DFT results

zinc blende SiC, silicon vacancy, lowest-energy configuration for each charge state by r²SCAN (remark: the same atoms are lower as another defect; the spin is unsure; one charge would lose its carrier to a band; not checked against measurements) → transition level above valence band (+1/0) -0.10 eV, pressure coefficient of the transition level's height above the valence band (+1/0) 1 meV/GPa, pressure coefficient of the transition level's depth below the conduction band (+1/0) -3 meV/GPa
gas-phase electron-impact dissociative ionization Fe(PF3) + e⁻ → PF3⁺ + Fe + 2e⁻ by B2GP-PLYP-D3(BJ)//ωB97X-D3(BJ) (remark: not checked against measurements; a ground state's spin is unsure) → thermochemical threshold energy at 0 K 11.34 eV